{"compound": "w-aluminum nitride", "system": "C–vacancy pair moving on the N sublattice, path: the lowest for long-range travel within one plane, charge +2", "method": "r²SCAN", "remark": "a rival form or path lies close; not checked against measurements", "migration barrier at a hydrostatic volume change of -1.5% [eV]": 3.422, "migration barrier at a hydrostatic volume change of +1.5% [eV]": 3.353, "migration barrier at -2% biaxial strain in the (001) plane [eV]": 3.423, "migration barrier at +2% biaxial strain in the (001) plane [eV]": 3.270, "migration barrier at -1% strain under uniaxial stress along [100] in the most favourable orientation [eV]": 3.383, "migration barrier at +1% strain under uniaxial stress along [100] in the most favourable orientation [eV]": 3.356}
{"compound": "polar orthorhombic hafnium oxide", "space_group": "Pca2_1, No. 29", "system": "Mn hopping between interstitial positions, path: the lowest for long-range travel along one line, charge 0", "method": "r²SCAN", "remark": "a change of spin could lower the barrier; a rival form or path lies close; the supercell may bias an open shell's anisotropy; not checked against measurements", "migration barrier at a hydrostatic volume change of -1.5% [eV]": 2.303, "migration barrier at a hydrostatic volume change of +1.5% [eV]": 2.096, "migration barrier at +2% biaxial strain in the (001) plane [eV]": 1.871, "migration barrier at -1% strain under uniaxial stress along [100] [eV]": 2.249, "migration barrier at +1% strain under uniaxial stress along [100] [eV]": 2.152}
{"compound": "baddeleyite (zirconia)", "system": "Sn hopping between interstitial positions, path: the lowest for long-range travel along one line, charge +4", "method": "r²SCAN", "remark": "not checked against measurements", "migration barrier at a hydrostatic volume change of -1.5% [eV]": 2.455, "migration barrier at a hydrostatic volume change of +1.5% [eV]": 2.226, "migration barrier at -1% strain under uniaxial stress along [100] [eV]": 2.403, "migration barrier at +1% strain under uniaxial stress along [100] [eV]": 2.258}
{"compound": "zinc-blende gallium arsenide", "space_group": "F-43m, No. 216", "system": "Zr–vacancy pair moving on the Ga sublattice, path: the lowest for long-range travel, charge -2", "method": "r²SCAN", "remark": "a rival form or path lies close; this method missed its lab check", "migration barrier at a hydrostatic volume change of -1.5% [eV]": 2.097, "migration barrier at a hydrostatic volume change of +1.5% [eV]": 1.980, "migration barrier at -2% biaxial strain in the (001) plane in the most favourable orientation [eV]": 2.101, "migration barrier at +2% biaxial strain in the (001) plane in the most favourable orientation [eV]": 1.873, "migration barrier at -1% strain under uniaxial stress along [110] in the most favourable orientation [eV]": 2.050, "migration barrier at +1% strain under uniaxial stress along [110] in the most favourable orientation [eV]": 1.991}
{"compound": "c-boron nitride", "system": "Co hopping between interstitial positions, path: the lowest for long-range travel, charge 0", "method": "r²SCAN", "remark": "a rival form or path lies close; not checked against measurements", "migration barrier at a hydrostatic volume change of -1.5% [eV]": 0.794, "migration barrier at a hydrostatic volume change of +1.5% [eV]": 0.864, "migration barrier at -2% biaxial strain in the (001) plane in the most favourable orientation [eV]": 0.684, "migration barrier at +2% biaxial strain in the (001) plane in the most favourable orientation [eV]": 0.856, "migration barrier at -1% strain under uniaxial stress along [110] in the most favourable orientation [eV]": 0.749}
{"compound": "CaF2", "space_group": "Fm-3m", "system": "P migration by the interstitial mechanism, path: the lowest for long-range travel within one plane, charge -1", "method": "r²SCAN", "remark": "a rival form or path lies close; it may have changed its form; not checked against measurements", "migration barrier at a hydrostatic volume change of -1.5% [eV]": 0.183, "migration barrier at -2% biaxial strain in the (001) plane in the most favourable orientation [eV]": 0.145, "migration barrier at +2% biaxial strain in the (001) plane in the most favourable orientation [eV]": 0.087, "migration barrier at +1% strain under uniaxial stress along [110] in the most favourable orientation [eV]": 0.114}
{"compound": "bcc niobium", "system": "Co–vacancy pair moving on the Nb sublattice, path: the lowest for long-range travel", "method": "PBEsol", "remark": "this method makes the host too soft in shear; an unconfirmed saddle; this method missed its lab check", "migration barrier at a hydrostatic volume change of -1.5% [eV]": 1.566, "migration barrier at a hydrostatic volume change of +1.5% [eV]": 1.482, "migration barrier at -2% biaxial strain in the (110) plane in the most favourable orientation [eV]": 1.495, "migration barrier at +2% biaxial strain in the (110) plane in the most favourable orientation [eV]": 1.458, "migration barrier at -1% strain under uniaxial stress along [100] in the most favourable orientation [eV]": 1.534, "migration barrier at +1% strain under uniaxial stress along [100] in the most favourable orientation [eV]": 1.525}
{"compound": "hexagonal lanthanum oxide", "system": "Co hopping between interstitial positions, path: the lowest for long-range travel within one plane, charge 0", "method": "r²SCAN", "remark": "a rival form or path lies close; the supercell may bias an open shell's anisotropy; not checked against measurements", "migration barrier at a hydrostatic volume change of -1.5% [eV]": 0.570, "migration barrier at a hydrostatic volume change of +1.5% [eV]": 0.648, "migration barrier at -2% biaxial strain in the (001) plane [eV]": 0.286, "migration barrier at +2% biaxial strain in the (001) plane [eV]": 0.882, "migration barrier at -1% strain under uniaxial stress along [100] in the most favourable orientation [eV]": 0.563, "migration barrier at +1% strain under uniaxial stress along [100] in the most favourable orientation [eV]": 0.652}
{"compound": "wurtzite gallium nitride", "system": "Ni hopping between interstitial positions, path: the lowest for long-range travel within one plane, charge 0", "method": "r²SCAN", "remark": "not checked against measurements", "migration barrier at a hydrostatic volume change of -1.5% [eV]": 0.945, "migration barrier at a hydrostatic volume change of +1.5% [eV]": 0.928, "migration barrier at -2% biaxial strain in the (001) plane [eV]": 0.818, "migration barrier at -1% strain under uniaxial stress along [100] in the most favourable orientation [eV]": 0.932, "migration barrier at +1% strain under uniaxial stress along [100] in the most favourable orientation [eV]": 0.965}
{"compound": "4H-silicon carbide", "space_group": "P6_3mc, No. 186", "system": "H hopping between interstitial positions, path: the lowest for long-range travel within one plane, charge +1", "method": "r²SCAN", "remark": "a rival form or path lies close; not checked against measurements", "migration barrier at a hydrostatic volume change of -1.5% [eV]": 0.543, "migration barrier at a hydrostatic volume change of +1.5% [eV]": 0.575, "migration barrier at -2% biaxial strain in the (001) plane [eV]": 0.486, "migration barrier at -1% strain under uniaxial stress along [100] in the most favourable orientation [eV]": 0.515, "migration barrier at +1% strain under uniaxial stress along [100] in the most favourable orientation [eV]": 0.588}
{"compound": "tetragonal germanium dioxide", "system": "H hopping between interstitial positions, path: the lowest for long-range travel along one line, charge +1", "method": "r²SCAN", "remark": "not checked against measurements", "migration barrier at a hydrostatic volume change of -1.5% [eV]": 0.697, "migration barrier at a hydrostatic volume change of +1.5% [eV]": 0.709, "migration barrier at -2% biaxial strain in the (001) plane [eV]": 0.707, "migration barrier at +2% biaxial strain in the (001) plane [eV]": 0.689, "migration barrier at -1% strain under uniaxial stress along [100] in the most favourable orientation [eV]": 0.733, "migration barrier at +1% strain under uniaxial stress along [100] in the most favourable orientation [eV]": 0.729}
{"compound": "diamond (carbon)", "system": "Cr hopping between interstitial positions, path: the lowest for long-range travel, charge 0", "method": "r²SCAN", "remark": "a rival form or path lies close; this method missed its lab check", "migration barrier at a hydrostatic volume change of -1.5% [eV]": 3.243, "migration barrier at a hydrostatic volume change of +1.5% [eV]": 3.172, "migration barrier at -2% biaxial strain in the (001) plane in the most favourable orientation [eV]": 3.105, "migration barrier at +2% biaxial strain in the (001) plane in the most favourable orientation [eV]": 2.989, "migration barrier at -1% strain under uniaxial stress along [110] in the most favourable orientation [eV]": 3.331}
{"compound": "MnP-type nickel monosilicide", "space_group": "Pnma, No. 62", "system": "B–vacancy pair moving on the Si sublattice, path: the lowest for long-range travel along one line", "method": "PBEsol", "remark": "a rival form or path lies close; not checked against measurements", "migration barrier at a hydrostatic volume change of -1.5% [eV]": 1.042, "migration barrier at a hydrostatic volume change of +1.5% [eV]": 0.913, "migration barrier at -2% biaxial strain in the (001) plane [eV]": 0.959, "migration barrier at +2% biaxial strain in the (001) plane [eV]": 0.973, "migration barrier at -1% strain under uniaxial stress along [100] [eV]": 1.023, "migration barrier at +1% strain under uniaxial stress along [100] [eV]": 0.927}
{"compound": "face-centered cubic rhodium", "system": "W–vacancy pair moving on the Rh sublattice, path: the lowest for long-range travel", "method": "PBEsol", "remark": "a rival form or path lies close; this method missed its lab check", "migration barrier at a hydrostatic volume change of -1.5% [eV]": 2.351, "migration barrier at a hydrostatic volume change of +1.5% [eV]": 2.244, "migration barrier at -2% biaxial strain in the (111) plane in the most favourable orientation [eV]": 2.342, "migration barrier at +2% biaxial strain in the (111) plane in the most favourable orientation [eV]": 2.153, "migration barrier at -1% strain under uniaxial stress along [100] in the most favourable orientation [eV]": 2.251, "migration barrier at +1% strain under uniaxial stress along [100] in the most favourable orientation [eV]": 2.175}
{"compound": "ordered Hf0.5Zr0.5O2", "space_group": "Pc, No. 7", "system": "Ga hopping between interstitial positions, an ordered alloy, path: the lowest for long-range travel along one line, charge +3", "method": "r²SCAN", "remark": "a rival form or path lies close; not checked against measurements", "migration barrier at a hydrostatic volume change of -1.5% [eV]": 2.048, "migration barrier at a hydrostatic volume change of +1.5% [eV]": 2.150, "migration barrier at -2% biaxial strain in the (001) plane [eV]": 1.975, "migration barrier at +2% biaxial strain in the (001) plane [eV]": 2.271, "migration barrier at -1% strain under uniaxial stress along [100] [eV]": 2.083, "migration barrier at +1% strain under uniaxial stress along [100] [eV]": 2.129}
{"compound": "theta-alumina", "system": "W hopping between interstitial positions, path: the lowest for long-range travel along one line, charge +2", "method": "r²SCAN", "remark": "a rival form or path lies close; the supercell may bias an open shell's anisotropy; not checked against measurements", "migration barrier at a hydrostatic volume change of -1.5% [eV]": 1.119, "migration barrier at a hydrostatic volume change of +1.5% [eV]": 1.206, "migration barrier at +2% biaxial strain in the (001) plane [eV]": 1.270, "migration barrier at -1% strain under uniaxial stress along [100] [eV]": 1.242, "migration barrier at +1% strain under uniaxial stress along [100] [eV]": 1.096}
{"compound": "zinc-blende Si0.5Ge0.5", "system": "Br hopping between interstitial positions, an ordered alloy, path: the lowest for long-range travel, charge +1", "method": "r²SCAN", "remark": "a rival form or path lies close; an unconfirmed saddle; not checked against measurements", "migration barrier at a hydrostatic volume change of -1.5% [eV]": 1.647, "migration barrier at a hydrostatic volume change of +1.5% [eV]": 1.588, "migration barrier at -2% biaxial strain in the (001) plane in the most favourable orientation [eV]": 1.477, "migration barrier at +2% biaxial strain in the (001) plane in the most favourable orientation [eV]": 1.478, "migration barrier at -1% strain under uniaxial stress along [110] in the most favourable orientation [eV]": 1.644, "migration barrier at +1% strain under uniaxial stress along [110] in the most favourable orientation [eV]": 1.648}